TiSi3C4 (P-4m2), -2% biaxial strain in the (001) plane; PET-OMat-S (machine-learned potential); volume per atom: 11 Å^3/atom